First-principles data

Compound, Space group, Theory, Calculated E_gap [eV]
SnMn₂K₃Br₉, P3̄m1, r²SCAN+U+rVV10, 2.61
Ru₄MoHf₅, P4/mmm, r2SCAN, 0.00
falottaite (MnC₂O₄·3H₂O), -, HSE06, 4.27
Sr2YHfO6, P21/c, r2SCAN, 0.00